Simulation summary

Calculations on the reaction Hf(NEtMe)4 → Hf(NEtMe)3* + NEtMe* (Hf(NEtMe)4 = tetrakis(ethylmethylamido)hafnium) at a full inhibitor layer of pyridine (bound by pyridine → pyridine*; 2.5 per nm²) on bare Ru(0001) (1.57 nm² cell) with r²SCAN+rVV10 (remark: an unconfirmed saddle; the inhibitors move aside, over an unknown barrier) yield a QTAIM charge of the reacting Ru atom at the transition state of 0.21 e, a QTAIM charge of the reacting Hf atom at the transition state of 2.40 e and a QTAIM charge of the reacting N atom at the transition state of -1.09 e.

Calculations on a Ta atom (bonded to 6 N at 2.16 to 2.37 Å and 2 Ta at 2.75 to 2.78 Å; 4.3 Å into the electrode from the electrode's outer plane) in a stack of sandwich of non-crystalline HfO2 between TaN(001) slabs (oxygen content raised by 4.8 atoms per nm²) with LAK ΔSCF on r²SCAN geometries (remark: atoms' shifts narrowly missed their lab check; one small model of the interface; the stack has a lower, rebuilt form) yield a Ta 4f BE shift vs. TaF5(g) (solid from E_F, gas from E_vac) of -11.81 eV and a Ta 4f CLS vs. mean BE inside the electrode of -0.03 eV.

With LAK on r²SCAN geometries, we obtain for a Ga atom (neighbours O at 1.83, 1.86, 1.87 and 1.91 Å; nearest metal Zn at 2.84 Å; 3.62 Å from the defect) at an O vacancy (charge +1; the missing O was bonded to 1 Ga and 2 Zn; nearest metals Zn at 1.6 Å, Ga at 1.8 Å, Zn at 2.4 Å, Ga at 3.2 Å and Zn at 3.4 Å) in a-Ga-Zn-O (cation ratio Ga:Zn = 1:2) (remark: not checked against measurements; a learned potential made the glass; the isotropic part lacks core polarization; this form is never the stable one in HSE06) an a_iso for ⁶⁹Ga of -20.2 MHz, a principal ⁶⁹Ga hyperfine coupling constant of smallest magnitude of -19.0 MHz, an intermediate-magnitude ⁶⁹Ga A-tensor principal component of -20.2 MHz and a gallium-69 principal hyperfine parameter A of largest magnitude of -21.4 MHz.

Calculations on wurtzite AlN with 16.7% Lu on the cation sublattice ((0001) film, -3% epitaxial strain, one Al40Lu8N48 SQS supercell) with r²SCAN+rVV10 yield an ECN of Al of 4.0, a mean bond length of aluminum atoms of 1.879 angstrom, an ECN of Lu of 4.0, a mean bond length of lutetium atoms of 2.122 angstrom, an ECN of N of 3.7 and a mean bond length of nitrogen atoms of 1.897 angstrom.

With ωB97M-V/SMD//B3LYP-D4 with no outer waters and a literature proton hydration energy, we obtain for the aqueous equilibrium [Hf(OH)(H2O)7]³⁺ ⇌ [Hf(OH)2(H2O)6]²⁺ + H⁺ (remark: this method missed its lab check; the method's mean absolute error on like measurements is 4.1 log units) a pKa (25 °C) of -2.6 and a Δ_rG⦵(25 °C) of -14.8 kJ/mol.

Calculations on one Xe atom in SiO2 (amorphous, densified) (at rest in the lowest-energy site of one cell, centered 2.69 Å from the nearest atom of the pristine glass, shortest contact Xe–O 3.01 Å) with r²SCAN+rVV10 (remark: the glass is a bond-switching model) yield a harmonic vibrational frequency of the guest's highest mode with the glass atoms frozen of 100 cm⁻¹, a harmonic vibrational frequency of the guest's 2nd highest mode with the glass atoms frozen of 100 cm⁻¹ and a 3rd highest harmonic frequency of the guest (host atoms fixed) of 80 cm⁻¹.

Calculations on the reaction MoO2Cl2* + H* → MoO2Cl* + HCl* on Mo/Si-terminated tetragonal MoSi2(110) with optB88-vdW//rev-vdW-DF2 (remark: the same calculation in rev-vdW-DF2 missed its lab check; probably too high; only an estimate, as no saddle converged) yield an activation barrier with respect to the separately adsorbed reactants of 1.72 eV.

With HSE06, we obtain for cubic Laves phase Al2Lu in Fd-3m (r2SCAN-relaxed structure) a ballistic conductance per unit area across the (001) plane of 0.506 ×10¹⁵ S/m², a ballistic conductance per unit area across the (110) plane of 0.521 ×10¹⁵ S/m² and a ballistic conductance per unit area across the (111) plane of 0.525 ×10¹⁵ S/m².

With ωB97M-V/SMD//B3LYP-D4, we obtain for the aqueous cleavage of the Si-C bond of Si(OH)3-CH3 (a cluster model of a low-k organosilicate) by H3PO4 (3 further explicit waters, etchant at 1 mol/L, an alternative to the lowest path found, direct path with no adduct) (remark: this method missed its lab check) an overall free-energy barrier ΔG‡ (25 °C, largest climb from the reactants or any earlier minimum) of 188.4 kJ/mol.

Calculations on clean p(2×2) Ge(100) with tilted (buckled) surface dimers and adsorbed WF6 (0.78 intact molecules per nm²) with rev-vdW-DF2//r²SCAN+rVV10 (remark: the same calculation in r2SCAN+rVV10 missed its lab check; partly dissociated, with a bond stretched by over 18%) yield an adsorption energy (negative if bound) of -0.36 eV.

Calculations on gaseous Nb(NtBu)Cl3⁻ (doublet, anion of: (tert-butylimido)trichloroniobium) with ωB97X-D3(BJ) yield a niobium–nitrogen distance of 1.750 angstrom, a minimum Nb–Cl distance between central atom and ligand of 2.398 angstrom, a max. central atom-ligand distance d(Nb-Cl) of 2.407 angstrom, a smallest Cl–Nb–Cl bond angle of 95 degrees, a θ_max(Cl–Nb–Cl) of 115 degrees and a smallest Cl–Nb–N bond angle of 106 degrees.

With r²SCAN with semicore states, we obtain for an O atom (bonded to 4 In at 2.07 to 2.63 Å) in a-In–Ga–Zn–O with cation ratio In:Ga:Zn = 2:1:1 (pristine, quenched model 5) (remark: such values missed their lab check; a learned potential made the glass) a C_Q(¹⁷O) of 2.56 MHz.

Calculations on the decomposition of surface-bound SiCl4 to surface-bound SiCl3 and chlorine adatom on Mo(110) with RPBE//rev-vdW-DF2 (remark: the saddle is mainly another motion than the bond's breaking; further bonds break past the saddle) yield a transition-state energy referenced to the vapour-phase reactant of 0.65 eV.

With r2SCAN, we obtain for Mn-doped Ir Σ5 (210)[001] symmetric tilt grain boundary (fcc) (lowest-energy site, one solute atom per 0.83 nm²) a distance from the Mn solute to the nearest Ir atom of 2.82 angstrom, a Mn solute charge from Bader analysis of 1.04 e, a μ_Hirshfeld(Mn solute) of 3.94 Bohr magnetons and a volume of the Voronoi polyhedron around the Mn solute of 17.1 Å3.

Calculations on an O atom (bonded to 1 In, 1 Ga and 1 Zn; 2.77 Å from the defect) at interstitial H (charge -1; as H on metal; nearest metals In at 1.7 Å, Ga at 2.8 Å, Ga at 3.5 Å and Zn at 3.7 Å) in reduced-density amorphous InGaZnO4 (ρ = 4.75 g cm⁻³) with r2SCAN (remark: such values missed their lab check; a learned potential made the glass; usually not the lowest form at this charge; the sign means little, as η is near 1) yield a C_Q(¹⁷O) of 4.99 MHz and an electric field gradient asymmetry parameter of 0.92.

With HISS, we obtain for F on O's site in amorphous In-Ga-Zn oxide (In:Ga:Zn = 1:1:4) (at an O site originally bonded to Ga at 1.82 Å, Zn at 1.90 Å, Zn at 1.94 Å) (remark: a learned potential made the glass; not checked against measurements; one site in one model) a reaction energy E_r for occupying the vacant O site from ½F2 (charge state going from 0 to +1, electron chemical potential at the CBM, negative if downhill) of -4.25 eV and a reaction energy E_r for occupying the vacant O site from ½F2 (charge state going from +2 to +1, electron chemical potential at the CBM, negative if downhill) of -5.34 eV.